aqueous cleavage of the Si-P bond of SiH2(OH)-PH2 (a cluster model of phosphorus-doped silicon) by water (helped by NH3), 3 further explicit waters, etchant at 1 mol/L, associative path
functional: ωB97M-V/C-PCM//B3LYP-D4
remark: this method missed its lab check
activation free energy at 25 °C (largest rise from the reactants or any earlier minimum): 51.5 kJ/mol
common logarithm of the transition-state theory (TST) rate per bond per second in 1 molar etchant at 25 °C: 3.8

H3PO4-promoted aqueous-phase hydrolysis of the Si-Ge linkage in the Si(GeH3)2(OH)-GeH3 cluster representing SiGe, 3 further explicit waters, etchant at 1 mol/L, an alternative to the lowest path found, associative path
functional: ωB97M-V/SMD//B3LYP-D4
remark: this method missed its lab check; ωB97M-V's barriers for Ge and SiGe are far above those from measured etch rates
activation free energy at 25 °C (largest rise from the reactants or any earlier minimum): 101.7 kJ/mol

the aqueous cleavage of the Si-O bond of Si(CH2OH)(OH)2-OSiH3 (a cluster model of a low-k film or a silane's monolayer) by water, 3 further explicit waters, in pure water, associative path
functional: ωB97M-V/C-PCM//B3LYP-D4
remark: this method missed its lab check
activation free energy at 25 °C (largest rise from the reactants or any earlier minimum): 85.5 kJ/mol
log10 of the pseudo-first-order Eyring rate constant per bond in s⁻¹ at 25 °C in pure water: -2.2

aqueous cleavage of the Si-Ge bond of SiH2-Ge on an edge of a ten-atom cage cut from silicon and capped with H, as on a (100) face, with Si elsewhere (a cluster model of SiGe) by water, 3 further explicit waters, in pure water, an alternative to the lowest path found, associative path
functional: LC-ωPBE-D3(BJ)/SMD//B3LYP-D4
remark: this method missed its lab check; rough, as a constrained structure stands in for a saddle; a structure keeps a stray imaginary mode; ωB97M-V's barriers for Ge and SiGe are far above those from measured etch rates
activation free energy at 25 °C (largest rise from the reactants or any earlier minimum): 129.7 kJ/mol

OH⁻-induced splitting of SiF3-N(CH3)2 (SiCN model cluster) at its Si–N bond under aqueous conditions, 3 further explicit waters, etchant at 1 mol/L, associative path
functional: ωB97M-V/C-PCM//B3LYP-D4
remark: this method missed its lab check; ωB97M-V's Si-N barriers are far below those from measured etch rates
activation free energy at 25 °C (largest rise from the reactants or any earlier minimum): 46.7 kJ/mol
common logarithm of the transition-state theory (TST) rate per bond per second in 1 molar etchant at 25 °C: 4.6

oxidation of the Si–H bond in the silicon cluster model Si(SiH3)3–H by aqueous H2O2, 1 further explicit water, etchant at 1 mol/L, multistep oxidation
functional: ωB97M-V/SMD//B3LYP-D4
remark: this method missed its lab check
activation free energy at 25 °C (largest rise from the reactants or any earlier minimum): 157.7 kJ/mol
common logarithm of the transition-state theory (TST) rate per bond per second in 1 molar etchant at 25 °C: -14.8
base-10 logarithm of the second-order rate constant per bond in L/(mol·s) from the Eyring equation at 25 °C and infinite dilution: -14.8

the aqueous oxidation of the Ge-Si bond of GeF3-SiH3 (a cluster model of SiGe) by H2O2, 3 further explicit waters, etchant at 1 mol/L, multistep oxidation
functional: r²SCAN-D4/SMD//B3LYP-D4
remark: this method missed its lab check; ωB97M-V's barriers for Ge and SiGe are far above those from measured etch rates
activation free energy at 25 °C (largest rise from the reactants or any earlier minimum, on or off the pathway): 28.3 kJ/mol

the aqueous oxidation of the Ge-Ge bond of GeH2(GeH3)-GeH3 (a cluster model of germanium) by HO2⁻, 4 further explicit waters, etchant at 1 mol/L, one-step oxidation
functional: PBE0-D3(BJ)/SMD//B3LYP-D4
remark: this method missed its lab check; ωB97M-V's barriers for Ge and SiGe are far above those from measured etch rates
activation free energy at 25 °C (largest rise from the reactants or any earlier minimum): 111.9 kJ/mol
common logarithm of the transition-state theory (TST) rate per bond per second in 1 molar etchant at 25 °C: -6.8

HF2⁻-induced splitting of ScF2(H2O)-OSc(OH)2(H2O) (Sc2O3 model cluster) at its Sc–O bond under aqueous conditions, 3 further explicit waters, etchant at 1 mol/L, a path on which the metal first binds the new group
functional: ωB97M-V/SMD//B3LYP-D4
remark: this method missed its lab check; the metal has fewer neighbors than in many solids, so may react far more easily than its film; the metal may hold too few waters; ωB97M-V's barriers on metals are below measured ones; forms with a further bridge, which can be much lower, were left out
activation free energy at 25 °C (largest rise from the reactants or any earlier minimum): 38.7 kJ/mol
common logarithm of the transition-state theory (TST) rate per bond per second in 1 molar etchant at 25 °C: 6.0

aqueous H3PO4 etching of the Hf–O bond of Hf(OH)3-OY(OH)2(H2O) (cluster model of doped/mixed HfO2), 3 further explicit waters, etchant at 1 mol/L, a path on which the metal first binds the new group
functional: r²SCAN-D4/SMD//B3LYP-D4
remark: this method missed its lab check; the metal has fewer neighbors than in many solids, so may react far more easily than its film; the metal may hold too few waters; ωB97M-V's barriers on metals are below measured ones; forms with a further bridge, which can be much lower, were left out
activation free energy at 25 °C (largest rise from the reactants or any earlier minimum, on or off the pathway): 48.0 kJ/mol
common logarithm of the transition-state theory (TST) rate per bond per second in 1 molar etchant at 25 °C: 4.4

the aqueous cleavage of the In-O bond of In(OH)2(H2O)-OIn(OH)2(H2O) (a cluster model of In2O3) by H3PO4, 3 further explicit waters, etchant at 1 mol/L, a path on which the metal first binds the new group
functional: LC-ωPBE-D3(BJ)/SMD//B3LYP-D4
remark: this method missed its lab check; the metal has fewer neighbors than in many solids, so may react far more easily than its film; the metal may hold too few waters; ωB97M-V's barriers on metals are below measured ones; forms with a further bridge, which can be much lower, were left out
activation free energy at 25 °C (largest rise from the reactants or any earlier minimum): 49.5 kJ/mol
common logarithm of the transition-state theory (TST) rate per bond per second in 1 molar etchant at 25 °C: 4.1

the aqueous cleavage of the In-N bond of InCl2(H2O)-NHIn(OH)2(H2O) (a cluster model of InN) by HF, 3 further explicit waters, etchant at 1 mol/L, a path on which the metal first binds the new group
functional: r²SCAN-D4/SMD//B3LYP-D4
remark: this method missed its lab check; the metal has fewer neighbors than in many solids, so may react far more easily than its film; the metal may hold too few waters; ωB97M-V's barriers on metals are below measured ones; forms with a further bridge, which can be much lower, were left out
activation free energy at 25 °C (largest rise from the reactants or any earlier minimum): 53.6 kJ/mol
common logarithm of the transition-state theory (TST) rate per bond per second in 1 molar etchant at 25 °C: 3.4

splitting of Si(CH3)(OH)2–OSiH3 (a cluster mimicking low-k organosilica) at the Si–O bond by H3PO4 under aqueous conditions, no further explicit waters, etchant at 1 mol/L, direct path with no adduct
functional: ωB97M-V/SMD//B3LYP-D4
remark: this method missed its lab check
activation free energy at 25 °C (largest rise from the reactants or any earlier minimum): 99.0 kJ/mol
common logarithm of the transition-state theory (TST) rate per bond per second in 1 molar etchant at 25 °C: -4.5
base-10 logarithm of the second-order rate constant per bond in L/(mol·s) from the Eyring equation at 25 °C and infinite dilution: -4.5

breaking of the Hf-O bond by H3PO4(aq) in hafnium silicate modeled as the cluster HfF3-OSi(OH)3, 3 further explicit waters, etchant at 1 mol/L, a path on which the metal first binds the new group
functional: LC-ωPBE-D3(BJ)/SMD//B3LYP-D4
remark: this method missed its lab check; the metal has fewer neighbors than in many solids, so may react far more easily than its film; the metal may hold too few waters; ωB97M-V's barriers on metals are below measured ones; forms with a further bridge, which can be much lower, were left out
activation free energy at 25 °C (largest rise from the reactants or any earlier minimum): 42.0 kJ/mol
common logarithm of the transition-state theory (TST) rate per bond per second in 1 molar etchant at 25 °C: 5.4

the aqueous oxidation of the Si-Si bond of SiF3-SiH2CH3 (a cluster model of carbon-doped silicon) by H2O2, 3 further explicit waters, etchant at 1 mol/L, multistep oxidation
functional: ωB97M-V/C-PCM//B3LYP-D4
remark: this method missed its lab check
activation free energy at 25 °C (largest rise from the reactants or any earlier minimum): 83.1 kJ/mol
common logarithm of the transition-state theory (TST) rate per bond per second in 1 molar etchant at 25 °C: -1.8

aqueous cleavage of the Si-O bond of Si(OH)3-OC(O)CH3 (a cluster model of deposited SiO2) by OH⁻, 3 further explicit waters, etchant at 1 mol/L, an alternative to the lowest path found, associative path
functional: ωB97M-V/C-PCM//B3LYP-D4
remark: this method missed its lab check
activation free energy at 25 °C (largest rise from the reactants or any earlier minimum): 54.6 kJ/mol